Simulation summary

2H-WSe2 (P63/mmc, hexagonal), Si(i) defect, in the growth limit that most favours this defect by r2SCAN+rVV10 with HSE06 band edges (remark: further charges may be stable) -> formation energy (charge +2, Fermi level at VBM) 2.91 eV, formation energy (charge +1, Fermi level at VBM) 3.72 eV, formation energy (charge 0, Fermi level at VBM) 4.38 eV, formation energy (charge -1, Fermi level at VBM) 5.15 eV, formation energy (charge -2, Fermi level at VBM) 6.01 eV